- strontium magnesium tungsten sulfide Sr₂MgWS₆ (No. 87): PET-OMAD-S (machine-learned potential) lowest ω_opt(Γ) (< 0 if imaginary) -43.17 cm-1
- GeO₂ (No. 141): DFT (PBEsol) lowest ω_opt(Γ) (< 0 if imaginary) 192.0 cm-1
- platinum indium arsenide Pt₅InAs (No. 123), at the lattice parameters of Pt₅InSi: PET-OMat-S (machine-learned potential) lowest ω_opt(Γ) (< 0 if imaginary) 66.58 cm-1
- GeSi₃ (No. 26), applied [001]–[100] shear of +6.75%: PET-MAD-S 1.6 (machine-learned potential) lowest ω_opt(Γ) (< 0 if imaginary) 84.98 cm-1
- YAlN2 (R-3m): DFT (PBE) lowest ω_opt(Γ) (< 0 if imaginary) 156.2 cm-1, mean electronic dielectric constant ε_∞ 8.060
- Pb2SSe (P2/m): PET-MAD-S 1.6 (machine-learned potential) lowest ω_opt(Γ) (< 0 if imaginary) 19.18 cm-1
- rock-salt ScN (No. 225), biaxial ε_∥ = -2%, (001) plane: DFT (PBEsol) lowest ω_opt(Γ) (< 0 if imaginary) 252.7 cm-1
- thallium zinc bromide Tl₂ZnBr₄ (No. 4): PET-OMat-S (machine-learned potential) lowest ω_opt(Γ) (< 0 if imaginary) 20.52 cm-1
- CuPt-ordered InGaSb2 (R3m), -1.2% biaxial strain in the (0001) plane: DFT (PBE) lowest ω_opt(Γ) (< 0 if imaginary) 34.63 cm-1
- In₂NP (No. 156): DFT (PBE) lowest ω_opt(Γ) (< 0 if imaginary) 60.73 cm-1
- half-Heusler ZrCoBi: PET-OMat-S (machine-learned potential) lowest ω_opt(Γ) (< 0 if imaginary) 169.9 cm-1
- PbHf₂SiO₈ (No. 44): PET-OMat-S (machine-learned potential) lowest ω_opt(Γ) (< 0 if imaginary) 51.46 cm-1
- AgAu3O2 (R-3m): DFT (PBEsol) lowest ω_opt(Γ) (< 0 if imaginary) 61.46 cm-1
- indium gallium antimonide In₂Ga₃Sb₅ (No. 119): PET-OMat-S+D3(BJ) (machine-learned potential) lowest ω_opt(Γ) (< 0 if imaginary) 31.32 cm-1
- lanthanum iron titanium oxide La₂FeTiO₆ (No. 123): CHGNet 0.3.0 (machine-learned potential) lowest ω_opt(Γ) (< 0 if imaginary) -109.7 cm-1
- indium scandium aluminum nitride InScAlN₃ (No. 8): PET-OMAD-S (machine-learned potential) lowest ω_opt(Γ) (< 0 if imaginary) 85.17 cm-1